Calculations on AlGaAsSb in Pm with PET-OMat-S (machine-learned potential) yield an E_form of -0.24 eV atom⁻¹.

With DFT (PBEsol), we obtain for LiFe6Si3Ge in R3m an E_form of -0.37 eV atom⁻¹.

Calculations on InAlGa2O6 in R3 with PBE+D3(BJ) (remark: doubtful: it includes the strain energy of another functional's geometry) yield an E_form of -2.10 eV atom⁻¹.

With DFT (PBEsol), we obtain for InSbSeTe2 in Imm2 an E_form of -0.15 eV atom⁻¹.

With DFT (PBEsol), we obtain for MnBiFe2O6 in R3 (remark: not the ground state) an E_form of -1.22 eV atom⁻¹.

With r²SCAN+D4, we obtain for Na2LiGa3S3Se3 in P31m (remark: doubtful: it includes the strain energy of another functional's geometry) an E_form of -0.94 eV atom⁻¹.

With DFT-LDA, we obtain for WTaS3Se in Pm (remark: doubtful: it includes the strain energy of another functional's geometry) an E_form of -1.02 eV atom⁻¹.

Calculations on PdPtS2 in I4122 with vdW-DF2 yield an E_form of -0.55 eV atom⁻¹.

With MACE-MPA-0 (machine-learned potential), we obtain for FeIn2S4 in Fd-3m an E_form of -0.45 eV atom⁻¹.

Calculations on HfTiZr3N5 in Imm2 with DFT (PBEsol) yield an E_form of -1.94 eV atom⁻¹.

With DFT-LDA, we obtain for Al6SiGe in P-6m2 an E_form of 0.10 eV atom⁻¹.

Calculations on zinc-blende GaP in F-43m with PBE+D3(BJ) yield an E_form of -0.39 eV atom⁻¹. In experiments on it, the formation enthalpy is -102.5 kJ/mol (zincblende, 300 K).

Calculations on Mg3SSe2 in P3m1 with DFT (PBE) yield an E_form of -1.30 eV atom⁻¹.

With PBE+D3(BJ), we obtain for cadmium(II) chloride in P-4m2 an E_form of -1.13 eV atom⁻¹. When CdCl2 (R-3m) is measured, the formation enthalpy is -391.5 kJ/mol (298 K).

With DFT (PBE), we obtain for C54 TiSi2 in Fddd (remark: doubtful: it includes the strain energy of another functional's geometry) an E_form of -0.54 eV atom⁻¹. In experiments on it, the formation enthalpy is -42.9 kcal/mol (298 K).

With PET-MAD-S 1.6 (machine-learned potential), we obtain for Cd2InSbS4Br2 in Cm an E_form of -0.75 eV atom⁻¹.

Calculations on Hf2TiZr3N4 in Cm with DFT (PBEsol) yield an E_form of -1.55 eV atom⁻¹.

Calculations on NiCu2 in Immm with DFT (PBEsol) yield an E_form of 0.02 eV atom⁻¹.

With MACE-MPA-0 (machine-learned potential), we obtain for Mg3P2 in P-3m1 an E_form of -0.62 eV atom⁻¹. Experiment gives Mg3P2 (Ia-3) a formation enthalpy of -464 kJ/mol, or -0.962 eV/atom (298 K).

Calculations on 6H-CdI2 in P3m1 with r²SCAN+D4 (remark: doubtful: it includes the strain energy of another functional's geometry) yield an E_form of -0.94 eV atom⁻¹. When CdI2 (hexagonal) is measured, the formation enthalpy is -203.3 kJ/mol (298 K).

With SevenNet-0 (machine-learned potential), we obtain for VCr5Si2 in P-4m2 an E_form of -0.47 eV atom⁻¹.

With PW91, we obtain for hafnium dioxide in Pca21 (remark: doubtful: it includes the strain energy of another functional's geometry) an E_form of -3.60 eV atom⁻¹. In experiments on HfO2 (phase not stated), the formation enthalpy is -1113.7 kJ/mol.

With PET-OMat-S (machine-learned potential), we obtain for NiAg in P-6m2 an E_form of 0.28 eV atom⁻¹.

With PET-MAD-S 1.6 (machine-learned potential), we obtain for IrPtGe2 in Pmn21 an E_form of -0.42 eV atom⁻¹.